[HSE06 hybrid DFT] Al on Si's site with added H near the interface of nitrided SiO2 on 4H-SiC(11-20), distance 2.1 Å from interface 1 into 4H-SiC (remark: one site in one model; the passivant doesn't stay bonded at the defect; its depth differs with its charge; this method missed its lab check): isotropic H-1 hyperfine coupling of the atom with the most spin (charge state -1) = 1232.9 MHz